Simulation summary

Si-III, neutral N interstitial (N(i)), periodic cell with 32 atoms
functional: GFN1-xTB (tight binding)
calculated HOMO-LUMO energy gap ΔE_HL: 0.000 eV

InAlO2 (P63/mmc), Pt substitutional on In (PtIn), substitution level 1/8
functional: HSE06
calculated HOMO-LUMO energy gap ΔE_HL: 0.000 eV
M_tot per cell: 1 μ_B
largest single-site spin moment (m_max): 0.139 μ_B

InGa3Sb4 (P-43m), neutral Ga-on-Sb antisite defect (GaSb), periodic cell with 32 atoms
functional: PBE+D3(BJ)
calculated HOMO-LUMO energy gap ΔE_HL: 0.000 eV

Mo2SeTe3 (P3m1), neutral vacancy on the Te sublattice (VTe) (site 2 of 3), periodic cell with 24 atoms
functional: rVV10
calculated HOMO-LUMO energy gap ΔE_HL: 0.000 eV

In2GaAlO4 (P-3m1), neutral vacancy on the O sublattice (VO) (next to 3 Ga), periodic cell with 32 atoms
functional: PBE+D4
calculated HOMO-LUMO energy gap ΔE_HL: 0.000 eV

Ca2Sn (Pnma)
functional: PBEsol
calculated HOMO-LUMO energy gap ΔE_HL: 0.000 eV

Se (P3121), neutral monovacancy (VSe), periodic cell with 27 atoms
functional: LDA
calculated HOMO-LUMO energy gap ΔE_HL: 0.000 eV

CdO (F-43m)
functional: SCAN
calculated HOMO-LUMO energy gap ΔE_HL: 0.000 eV

Sb2SeTe2 (C2/m), I substitutional on Te (ITe) (6-fold site), substitution level 1/12
functional: PBE+D3
calculated HOMO-LUMO energy gap ΔE_HL: 0.000 eV

SiGe7 (Amm2), Al substitutional on Ge (AlGe) (site 2 of 5), substitution level 1/28
functional: vdW-DF-cx
calculated HOMO-LUMO energy gap ΔE_HL: 0.000 eV

ilmenite-type LiAsO3, N substitutional on O (NO), substitution level 1/24
functional: r2SCAN
calculated HOMO-LUMO energy gap ΔE_HL: 2.162 eV

2H-WSe2 (P63/mmc), neutral vacancy on the W sublattice (VW), +0.5% biaxial strain in the (0001) plane, 24-atom supercell
functional: LDA
remark: doubtful: the moment doesn't fit the electron count, so bands are partly filled on this k-mesh
calculated HOMO-LUMO energy gap ΔE_HL: 0.000 eV

GeSi3 (P3m1), neutral vacancy on the Si sublattice (VSi) (site 7 of 9), periodic cell with 36 atoms
functional: PBE
calculated HOMO-LUMO energy gap ΔE_HL: 0.000 eV

YSc4N5 (R-3m), Si substituting for N (site 1 of 3), 1 in 15
functional: RPBE
remark: doubtful: the moment doesn't fit the electron count, so bands are partly filled on this k-mesh
calculated HOMO-LUMO energy gap ΔE_HL: 0.000 eV

InGaPSb (Pmm2), neutral Ga-on-P antisite defect (GaP), biaxially strained by -1.6% in the (001) plane (ordered-cell indices), supercell of 32 atoms
functional: PBE
calculated HOMO-LUMO energy gap ΔE_HL: 0.000 eV

GeSi13 (R3m), Ga substitutional on Si (GaSi) (site 5 of 13), x_Ga = 7.69%
functional: PW91
calculated HOMO-LUMO energy gap ΔE_HL: 0.000 eV

GaAlSb2 (P3m1), neutral Sb-on-Ga antisite, 36-atom cell
functional: LDA
calculated HOMO-LUMO energy gap ΔE_HL: 0.000 eV

β-Ge3N4 (P63/m), C substitutional on N (CN) (site 2 of 2), substitution level 1/16
functional: PBE0@PBE
calculated HOMO-LUMO energy gap ΔE_HL: 2.507 eV
M_tot per cell: 1 μ_B
largest single-site spin moment (m_max): 0.244 μ_B

TiSn3S4Se4 (Cm), Br substituting for S (site 2 of 3), 1 in 8
functional: PBEsol
calculated HOMO-LUMO energy gap ΔE_HL: 0.000 eV

SnSi2 (P3m1), neutral Si interstitial (Si(i)), periodic cell with 24 atoms
functional: PBE
calculated HOMO-LUMO energy gap ΔE_HL: 0.000 eV

In3AsSb2 (I-4m2), neutral vacancy on the As sublattice (VAs), periodic cell with 30 atoms
functional: PBEsol
calculated HOMO-LUMO energy gap ΔE_HL: 0.000 eV

InAs (Cmc21), Te substitutional on As (TeAs), 25% Te doping, +1.2% biaxial strain in the (11-20) plane
functional: PBE
calculated HOMO-LUMO energy gap ΔE_HL: 0.000 eV

Sn2GeSi (R3m), Bi substitutional on Sn (BiSn) (next to 1 Ge and 3 Si), substitution level 1/14
functional: optB88-vdW
calculated HOMO-LUMO energy gap ΔE_HL: 0.000 eV

C, sheet
functional: HSE06
calculated HOMO-LUMO energy gap ΔE_HL: 0.000 eV